Simulation summary

With DFT (PBEsol), we obtain for Sc4FeAl3 (P4/mmm) a bulk modulus K of 92 GPa. Calculations on FrAgSnCl4F2 (C2, No. 5) with DFT (PBEsol) yield a bulk modulus K of 10 GPa. Calculations on Ra4TeSH4 (Cmmm) with vdW-DF2 yield a bulk modulus K of 29 GPa. Calculations on rock-salt barium monotelluride with hybrid DFT (HSE06) yield a bulk modulus K of 30 GPa. Experimentally, BaTe (Fm-3m) has a bulk modulus of 29.4 GPa (high-pressure x-ray diffraction). Calculations on SrAu2AgAl2 (P-3m1, No. 164) with PET-OMat-S (machine-learned potential) yield a bulk modulus K of 65 GPa. Calculations on W3NbMo2Pt2 (I2_12_12_1, No. 24) with PET-OMAD-S (machine-learned potential) yield a bulk modulus K of 263 GPa. Calculations on FeCuAl (P4/nmm, No. 129) with DFT (PBEsol) yield a bulk modulus K of 150 GPa. With DFT (PBEsol), we obtain for CrRh2 (Cmcm, No. 63) a bulk modulus K of 296 GPa. With PET-MAD-S 1.6 (machine-learned potential), we obtain for BaLa2Se3 (P-3m1, No. 164) a bulk modulus K of 62 GPa. With PET-OMat-S (machine-learned potential), we obtain for ZrNbMn4 (P-3m1, No. 164) a bulk modulus K of 175 GPa. With MACE-MPA-0 (machine-learned potential), we obtain for Sc8In2AlGa (Imm2) a bulk modulus K of 68 GPa. With DFT (PBEsol), we obtain for Mg2Hg4SeS5 (P1, No. 1) a bulk modulus K of 57 GPa. With MACE-MPA-0 (machine-learned potential), we obtain for Cu4Cd3SnBi4 (P-43m) a bulk modulus K of 53 GPa. With DFT (PBEsol), we obtain for NbPb2 (Fddd, No. 70) a bulk modulus K of 94 GPa. Calculations on Hf5AlPb2 (I4/mcm, No. 140) with PET-MAD-S 1.6 (machine-learned potential) yield a bulk modulus K of 102 GPa. With PET-OMat-S (machine-learned potential), we obtain for Sc5SbTe4 (I4/m, No. 87) a bulk modulus K of 61 GPa. Calculations on Cd5STe2Se2 (C2/m) with MACE-MPA-0 (machine-learned potential) yield a bulk modulus K of 45 GPa. Calculations on zinc-blende MnSe (F-43m) with DFT (PBEsol) yield a bulk modulus K of 40 GPa. With PET-OMat-S (machine-learned potential), we obtain for CsTl2NbTe2Se2 (Fmm2, No. 42) a bulk modulus K of 15 GPa. Calculations on RhNi2Al3 (P4/mmm) with DFT (PBEsol) yield a bulk modulus K of 185 GPa. With DFT (PBEsol), we obtain for Mn3Ir3Co3PbSi2 (Imm2, No. 44) a bulk modulus K of 218 GPa. Calculations on NbCoC2 (P4/mmm, No. 123) with PET-OMat-S (machine-learned potential) yield a bulk modulus K of 267 GPa. Calculations on Ca6S5 (C2/m) with PET-MAD-S 1.6+D3(BJ) (machine-learned potential) yield a bulk modulus K of 53 GPa. With PET-MAD-S 1.6 (machine-learned potential), we obtain for Ag3PSe4 (Pmn2_1, No. 31) a bulk modulus K of 41 GPa. Calculations on AsP5 (Cm) with PET-MAD-S 1.6+D3(BJ) (machine-learned potential) yield a bulk modulus K of 24 GPa. Calculations on CaNiCu4 (P-6m2, No. 187) with hybrid DFT (HSE06) yield a bulk modulus K of 93 GPa. Calculations on Ni2SnS4 (Fd-3m) with DFT (LDA) yield a bulk modulus K of 104 GPa. With PET-OMAD-S (machine-learned potential), we obtain for Ta3Pt4 (I4/mmm, No. 139) a bulk modulus K of 246 GPa. Calculations on NbV4Fe5 (P4/mmm, No. 123) with DFT (PBEsol) yield a bulk modulus K of 244 GPa. Calculations on Hf6Zn7 (R-3m, No. 166) with SevenNet-0 (machine-learned potential) yield a bulk modulus K of 98 GPa. Calculations on MnNiSn (P6_3/mmc, No. 194) with DFT (PBEsol) yield a bulk modulus K of 131 GPa. Calculations on Co4Pd8Ni3Pt (R3m, No. 160) with EAM (force field) yield a bulk modulus K of 181 GPa.